Task: estimate the DFT (LDA) result for Na2H2OTe [Pm].
Answer: average distance from the Te site to its first coordination shell 1.698 angstrom